Simulation summary

We ran r2SCAN meta-GGA on ordered BSe<sub>0.9375</sub>S<sub>0.0625</sub> (Cm, No. 8) and found that its r2SCAN high-frequency relative permittivity is 6.71.
When KBiS<sub>2</sub> (R-3m, No. 166) is calculated with r2SCAN meta-GGA, the r2SCAN high-frequency relative permittivity is 6.93.
When Na<sub>5</sub>Ag<sub>3</sub>S<sub>4</sub> (Pccm, No. 49) is calculated with r2SCAN meta-GGA, the r2SCAN high-frequency relative permittivity is 4.28.
When Ga<sub>2</sub>SiS (P-4m2, No. 115) is calculated with r2SCAN meta-GGA, the r2SCAN high-frequency relative permittivity is 10.07.
When Ag<sub>2</sub>HgGeTe<sub>2</sub>S<sub>2</sub> (C2, No. 5) is calculated with r2SCAN meta-GGA, the r2SCAN high-frequency relative permittivity is 9.67.
We ran r2SCAN meta-GGA on tetragonal TlInTe<sub>2</sub> and found that its r2SCAN high-frequency relative permittivity is 11.22.
We ran r2SCAN meta-GGA on LaInS<sub>3</sub> (Pnma, No. 62) and found that its r2SCAN high-frequency relative permittivity is 8.03.
When yavapaiite-type BaGe(PO4)2 (C2/m) is calculated with r2SCAN meta-GGA, the r2SCAN high-frequency relative permittivity is 2.85.
We ran r2SCAN meta-GGA on ZnAlSbS (R3m, No. 160) and found that its r2SCAN high-frequency relative permittivity is 7.85.
When KMgBi (P4/nmm, No. 129) is calculated with r2SCAN meta-GGA, the r2SCAN high-frequency relative permittivity is 8.01.
When InAsTe (Pnma) is calculated with r2SCAN meta-GGA, the r2SCAN high-frequency relative permittivity is 12.50.
When delafossite AgInO<sub>2</sub> (R-3m, No. 166) is calculated with r2SCAN meta-GGA, the r2SCAN high-frequency relative permittivity is 5.08.